First-principles data

In2ZnCu2S5 (No. 8), Zn-on-In antisite defect, on the 2a site, fractional coordinates 0.8, 0, 0.82
functional: r2SCAN with HSE06 band edges
transition level above valence band (0/-1): 0.09 eV
transition level below conduction band (0/-1): 1.07 eV